* NaSbTe2 [P3m1]: DFT (PBEsol) formation enthalpy -0.27 eV atom⁻¹
* FePb2TaO6 [Fm-3m]: DFT (PBE) (remark: not the ground state) volume per atom 13.2 Å3/atom
* CuPt-ordered In0.5Ga0.5As [R3m, #160], +2.4% biaxial strain parallel to (0001): DFT (PBEsol) wavenumber of the lowest-lying optical phonon at the Brillouin zone centre (negative if imaginary) 47.92 cm-1
* Sn3Se4S2, nanosheet, uniaxial strain of -1% in the sheet plane, transverse to the shortest primitive vector: HSE06@PBE computed minimum direct band gap 2.052 eV
* TaNb3Co8 [P3m1], no spin: DFT (PBEsol) D(E) averaged from about 0.4 eV below to about 0.4 eV above E_F 1.469 states/eV per atom, energy relative to the ferromagnetically initialized state 0.75 meV per Co atom
* Ru3CN2 [Amm2]: DFT (r2SCAN) D(E) averaged from about 0.2 eV below to about 0.2 eV above E_F 0.597 states/eV per atom
* Ca2TiSnO6 [P4/mmm, #123]: SevenNet-0 (machine-learned potential) wavenumber of the lowest-lying optical phonon at the Brillouin zone centre (negative if imaginary) -172.4 cm-1
* Zr4V4W3Re [C2/m, #12], -2% strain applied along the [100] axis: DFT (PBE) volume per atom 17.4 Å3/atom
* LiF2H [R-3m, #166], +1% biaxial strain parallel to (0001): PET-OMat-S (machine-learned potential) volume per atom 8.9 Å3/atom
* YScIn2N4 [Pm], +3% biaxial strain in the (001) plane: DFT (r2SCAN) maximum first-shell bond length around indium 2.441 Å, lattice strain perpendicular to the (001) planes -1.558 %
* Rb2NbCl6 [Fm-3m, #225]: DFT (PBEsol) formation enthalpy -1.68 eV atom⁻¹ [experiment: formation enthalpy -1619 kJ/mol]
* VGaP [P-62m, #189]: MACE-MPA-0 (machine-learned potential) single-crystal elastic constant C44 11.17 GPa